Hf(NEt2)4 adsorbed on hydroxylated anatase TiO2(001), with 4.7 terminal OH per nm², coverage 0.39 per nm², intact by rev-vdW-DF2//r2SCAN+rVV10 (remark: not checked against measurements; the gap nearly closes, so it's sensitive to the cell and method; the real surface's reconstruction is left out; at best metastable, as a reacted form is lower in r2SCAN+rVV10) => E_slab+ads − E_slab − E_ads,free -0.84 eV
CH₄/α-cristobalite SiO₂(101), surface groups: 2.4 OSiMe3 nm⁻² + 2.4 OH nm⁻², coverage 0.61 per nm², intact by RPA@PBEsol//r2SCAN+rVV10 (remark: not checked against measurements; one of several forms of this termination) => E_slab+ads − E_slab − E_ads,free -0.13 eV
O3 adsorbed on Ir(111) precovered with 1.9 acac per nm², 1.61 nm² cell, acac: acetylacetonate by r2SCAN+rVV10//rev-vdW-DF2 (remark: the same calculation in rev-vdW-DF2 missed its lab check on clean surfaces; an adsorbed state may be short-lived; it may split as it lands) => chemisorption or physisorption energy (negative if bound) -3.25 eV
RuCp2 adsorbed on fluorinated monoclinic HfO2(001), with 7.6 bridging F per nm², coverage 0.95 per nm², intact by rev-vdW-DF2//r2SCAN+rVV10 (remark: not checked against measurements; one of several forms of this termination; the surface is metastable, as it has a lower form) => E_slab+ads − E_slab − E_ads,free -0.57 eV
RuCpEt(CO)2 adsorbed on Si(100)-(2×1), with one OH and one H on each dimer, and every OH on the same side of the row, coverage 0.85 per nm², intact by r2SCAN+rVV10 (remark: not checked against measurements) => E_slab+ads − E_slab − E_ads,free -0.66 eV
Br adatom on Mo(110) already carrying 5.3 I atoms/nm², 1.12 nm² cell by optB88-vdW//rev-vdW-DF2 (remark: the same calculation in rev-vdW-DF2 missed its lab check on clean surfaces; the layer rearranges into a higher form than its reference, and a lower one may exist) => chemisorption or physisorption energy (negative if bound) -3.28 eV, ΔE_ads relative to the clean surface (positive = weaker adsorption) 0.74 eV
CH₃OH adsorbed on the Rh(111) surface precovered with 6.0 × 10^14 CO/cm², 1.01 nm² cell by optB88-vdW//rev-vdW-DF2 (remark: the same calculation in rev-vdW-DF2 missed its lab check on clean surfaces) => chemisorption or physisorption energy (negative if bound) -1.15 eV, ΔE_ads relative to the clean surface (positive = weaker adsorption) -0.45 eV
AlMe3 adsorbed on GaN(0001), with H on three in four of the top Ga atoms, coverage 0.95 per nm², intact by rev-vdW-DF2//r2SCAN+rVV10 (remark: not checked against measurements; the slab has an unscreened polarization field; counts from the monomer, though the vapour can be largely dimers; a bond of the surface opens) => E_slab+ads − E_slab − E_ads,free -1.29 eV